DFT results

formula; space group; theory; computed min. direct gap [eV]
CaThP2; No. 166; HSE06; 1.28
LiAlH4; No. 14; HSE06; 5.46